DFT results

We ran PBEsol on r2SCAN geometries on Ir impurity in titanium silicide (Ti5Si3) (space group P6_3/mcm) (Δμi ≤ 0 and vacancy E_f ≥ 0 as the only bounds on the rich limits, no limits from other compounds) (remark: the same calculation in r2SCAN missed its lab check) and found that its equilibrium Ea for Ti-vacancy-assisted diffusion from the ground-state site, Ti-rich is 6.88 eV and its activation energy for Ti-vacancy-mediated diffusion at equilibrium under Si-rich conditions, referenced to the most stable site is 4.34 eV.

We ran RPBE on r2SCAN geometries on Ca impurity in titanium carbide (TiC) (space group Fm-3m) (Δμi ≤ 0 and vacancy E_f ≥ 0 as the only bounds on the rich limits, no limits from other compounds) (remark: the same calculation in r2SCAN missed its lab check; this route is in doubt) and found that its equilibrium Ea for Ti-vacancy-assisted diffusion from the ground-state site, Ti-rich is 6.69 eV and its activation energy for Ti-vacancy-mediated diffusion at equilibrium under C-rich conditions, referenced to the most stable site is 6.19 eV.